Calculated properties

With HSE06 with spin-orbit coupling, we obtain for Be$_2$SnSiAs$_4$ (I-4, #82) a linear coefficient of the conduction edge's spin splitting in HSE06 of 0.09 eV Å, a share of Rashba's pattern in the conduction edge's spins in HSE06 of 0.00 %, a share of the conduction edge's spins on one axis in HSE06 of 50 %, an overall share of the conduction edge's spins on one axis in HSE06 of 50 %, a valley splitting of the valence edge in HSE06 of 0.000 meV and an excess of the least direct gap over the band gap with spin-orbit coupling in HSE06 of 0.38 eV.